| crystal | space group | method | width of hyperbolic range [eV] | mean interband ε2 from 800 to 2500 nm |
|---|---|---|---|---|
| NiPdGa2 | P21 | r²SCAN | 0.00 | 35 |
| Th2Pd2In | P4/mbm | r²SCAN | 0.00 | 41 |
| La3PtIn11 | P4/mmm | r²SCAN | 0.00 | 48 |
| Mg4AuIn3 | P4/mmm | r²SCAN | 0.00 | 35 |
| MnFe3 | Imm2 | r²SCAN | 0.00 | 20 |
| Sc5MgIr4 | P4/mmm | r²SCAN | 0.00 | 50 |
| TiRhAl | P63/mmc | r²SCAN | 0.00 | 53 |
| Ag3GeI2F6 | C2/m | r²SCAN | 0.27 | 2.5 |
| K3Cu2PdBr9 | P-3m1 | r2SCAN+U+rVV10 | 0.00 | 14 |
| LaCuZn | Pmma | r²SCAN | 0.00 | 50 |
| Ca5Pd4Pt | P4/mmm | r²SCAN | 0.00 | 40 |
| AgAuZn3 | Cmcm | r²SCAN | 0.00 | 58 |
| Ca2RhSi | R3m | r2SCAN+rVV10 | 0.26 | 16 |
| SrCu6Zn6 | Immm | r²SCAN | 0.00 | 59 |
| Sr2RhPt3Bi4 | P-4m2 | r2SCAN+rVV10 | 0.00 | 28 |
| TbAl | Pbcm | r²SCAN | 0.00 | 42 |
| Pt3AuB | R-3m | r²SCAN | 0.00 | 41 |
| Ag2Zn2Al | C2/c | r²SCAN | 0.00 | 13 |
| Au2InAl3 | P-4m2 | r²SCAN | 0.00 | 11 |
| Zr2AuZn | P4/mmm | r²SCAN | 0.00 | 31 |
| Y2Ga7 | P-3m1 | r²SCAN | 0.00 | 62 |
| CaAu2Bi | Amm2 | r²SCAN | 0.00 | 37 |
| Y2CuZn | P4/mmm | r²SCAN | 0.00 | 29 |
| Ag2Zn4Al3 | C2/m | r²SCAN | 0.00 | 72 |